First-principles data

## beta-Si3N4 in P63/m, C on N's site, 2c (on the threefold axis) N site, charge -1, no free-carrier scattering, 1e20 defects/cm³, averaged over directions
HSE06 (partly with r2SCAN force constants) + T-matrix and Boltzmann transport results
remark: the same calculation in r2SCAN missed its lab check on dopants that give free carriers; the defect's scattering is probably a little low; the change in the bonds probably reaches beyond the atoms calculated; this method makes the pure crystal's conductivity far too high
extra thermal resistivity at T = 300 K: 0.69 m K/kW